Computed values

formula  space group  system  functional  remark  result
VZrI₆  P3̄1m, no. 162  neutral Ar in an interstitial position (Arᵢ), calculated in a cell of 24 atoms  PBEsol+SOC  not the ground state; doubtful: the moment doesn't fit the electron count, so bands are partly filled on this k-mesh  net spin moment of the cell 8.801 μB; largest spin moment on one atom 2.375 μB; largest orbital moment on one atom, in size 0.022 μB
In6GaNAs6  P1  neutral As-on-In antisite (site 3 of 6), 42-atom cell  HSE06 hybrid DFT  doubtful  net spin moment of the cell 0.500 μB; largest spin moment on one atom 0.064 μB
ordered GaTe₀.₅S₀.₅  -  Zn incorporated on the Ga sublattice (Zn_Ga) (next to 1 Ga, 1 S and 2 Te) in a sheet, 1/16 substitution  DFT-LDA  doubtful  net spin moment of the cell 0.425 μB; largest spin moment on one atom 0.038 μB
2H delafossite CuYO₂  -  Ir incorporated on the Cu sublattice (Ir_Cu), Ir doping level: 12.5%  r2SCAN meta-GGA  -  net spin moment of the cell 2 μB
NbLi₂O₃  C2/m, no. 12  vanadium incorporated on the Nb sublattice, 1/6 substitution  SCAN+rVV10  -  net spin moment of the cell 2.001 μB; largest spin moment on one atom 1.751 μB
hexagonal AlCsF₄  -  Sn incorporated on the Al sublattice (Sn_Al), 1/6 substitution  r2SCAN+D3(BJ)-ATM  -  net spin moment of the cell 1 μB; largest spin moment on one atom 0.235 μB
ilmenite-type ZnSiO3  R-3  Ta substituting for Zn, 1 in 8  DFT (PBEsol)  -  net spin moment of the cell 2.926 μB; largest spin moment on one atom 1.124 μB
Na2ThAg2Se4  C2/m  Cd substituting for Na, 1 in 8  mBEEF  -  net spin moment of the cell 0.977 μB; largest spin moment on one atom 0.234 μB
Cu2CdGeTe4  I-42m  Co substituting for Cu, 1 in 8  TM  doubtful: the moment doesn't fit the electron count, so bands are partly filled on this k-mesh  net spin moment of the cell 2.371 μB; largest spin moment on one atom 1.949 μB
ordered In₀.₂₅Ga₀.₇₅Se₀.₈₇₅S₀.₁₂₅  P3m1, no. 156  As incorporated on the Se sublattice (As_Se) (site 3 of 7), 1/21 substitution  r2SCAN meta-GGA  doubtful  net spin moment of the cell 0.125 μB; largest spin moment on one atom 0.035 μB
MnNa₂SiSe₄  P4̄, no. 81  neutral Mn-on-Na antisite defect (Mn_Na) (site 1 of 3), calculated in a cell of 32 atoms  r2SCAN+rVV10  doubtful: the moment doesn't fit the electron count, so bands are partly filled on this k-mesh  net spin moment of the cell 4.3 μB; largest spin moment on one atom 4.380 μB
SnLa₂SrO₆  P2₁/c, no. 14  Al incorporated on the Sn sublattice (Al_Sn), 1/4 substitution  BLYP  -  net spin moment of the cell 1 μB; largest spin moment on one atom 0.227 μB
cubic InAs  F4̄3m, no. 216  Si incorporated on the As sublattice (Si_As), 1/16 substitution  AM05  doubtful  net spin moment of the cell 0.381 μB; largest spin moment on one atom 0.059 μB
In3Ga3Al2P8  Pm  neutral P vacancy (site 5 of 8), 32-atom cell  HSE06 hybrid DFT  doubtful  net spin moment of the cell 0.500 μB; largest spin moment on one atom 0.041 μB
SnTiS₄  P3̄m1, no. 164  neutral missing S atom (V_S) (site 1 of 4), calculated in a cell of 36 atoms  r2SCAN meta-GGA  -  net spin moment of the cell 2 μB; largest spin moment on one atom 0.504 μB
Cr₂GaRbO₈  C2/m, no. 12  vanadium incorporated on the Cr sublattice, 1/6 substitution  r2SCAN meta-GGA  -  net spin moment of the cell 1 μB; largest spin moment on one atom 0.302 μB
ordered Cd₀.₄Zn₀.₆Se  Cm, no. 8  Fe incorporated on the Zn sublattice (Fe_Zn) (site 1 of 2), 1/9 substitution  OFR2  -  net spin moment of the cell 4 μB; largest spin moment on one atom 3.337 μB
24R-SiC  -  Zn incorporated on the Si sublattice (Zn_Si) (site 1 of 8), Zn doping level: 4.17%  r2SCAN meta-GGA  doubtful: the moment doesn't fit the electron count, so bands are partly filled on this k-mesh  net spin moment of the cell 1.75 μB; largest spin moment on one atom 0.308 μB
SnGe₂C  P6̄m2, no. 187  neutral native C interstitial (Cᵢ), calculated in a cell of 32 atoms  r2SCAN meta-GGA  doubtful: the moment doesn't fit the electron count, so bands are partly filled on this k-mesh  net spin moment of the cell 0.912 μB; largest spin moment on one atom 0.214 μB
ordered Cd₀.₈₇₅Zn₀.₁₂₅Se₀.₆₂₅Te₀.₃₇₅  P3m1, no. 156  neutral missing Cd atom (V_Cd) (site 5 of 7), calculated in a cell of 48 atoms  r2SCAN+D3(BJ)  doubtful: the moment doesn't fit the electron count, so bands are partly filled on this k-mesh  net spin moment of the cell 0.667 μB; largest spin moment on one atom 0.092 μB
CuGdO₂  P6₃/mmc, no. 194  Zr incorporated on the Gd sublattice (Zr_Gd), 1/8 substitution  r2SCAN meta-GGA  -  net spin moment of the cell 50 μB; largest spin moment on one atom 6.924 μB
Ga₂Te₃  I4₁md, no. 109  P incorporated on the Te sublattice (P_Te) (2-fold site), 1/18 substitution  r2SCAN meta-GGA  -  net spin moment of the cell 1 μB; largest spin moment on one atom 0.460 μB
AgKC₂  P4/mmm, no. 123  neutral missing Ag atom (V_Ag), calculated in a cell of 32 atoms  HLE16  -  net spin moment of the cell 0.998 μB; largest spin moment on one atom 0.351 μB
NiMg₆O₈  Fm3̄m, no. 225  neutral Li in an interstitial position (Liᵢ), calculated in a cell of 60 atoms  r2SCAN+rVV10  -  net spin moment of the cell 1 μB; largest spin moment on one atom 0.836 μB
chalcopyrite GaCuSe₂  I4̄2d, no. 122  vanadium incorporated on the Cu sublattice, 1/10 substitution  DSH  -  net spin moment of the cell 4 μB; largest spin moment on one atom 2.613 μB
In₂Ge₂O₇  I4₁/amd, no. 141  Mo incorporated on the In sublattice (Mo_In), 1/8 substitution  SOGGA11  doubtful: the moment doesn't fit the electron count, so bands are partly filled on this k-mesh  net spin moment of the cell 2.889 μB; largest spin moment on one atom 2.352 μB
MnTi₂Ba₃O₉  P3̄m1, no. 164  neutral missing Ba atom (V_Ba) (site 2 of 2), calculated in a cell of 30 atoms  DFT (PBEsol)  -  net spin moment of the cell 4 μB; largest spin moment on one atom 1.819 μB
NbLiO₂  P6₃/mmc, no. 194  Pt incorporated on the Nb sublattice (Pt_Nb), 1/8 substitution  DFT (PBEsol)  doubtful  net spin moment of the cell 0.098 μB; largest spin moment on one atom 0.009 μB
ZrBaO₃  I4/mcm, no. 140  Na incorporated on the Zr sublattice (Na_Zr), 1/8 substitution  SCAN+rVV10  -  net spin moment of the cell 2.981 μB; largest spin moment on one atom 0.347 μB
GaPSSe3  P1  neutral P vacancy, 36-atom cell  DFT (PBEsol)  -  net spin moment of the cell 0.998 μB; largest spin moment on one atom 0.195 μB
Bi₂Si₃O₉  P6₃/m, no. 176  Ti incorporated on the Bi sublattice (Ti_Bi), 1/4 substitution  r2SCAN meta-GGA  -  net spin moment of the cell 0.999 μB; largest spin moment on one atom 0.839 μB
AlGa₂N₂P  Imm2, no. 44  neutral missing Al atom (V_Al), calculated in a cell of 30 atoms  r2SCAN meta-GGA  -  net spin moment of the cell 1 μB; largest spin moment on one atom 0.297 μB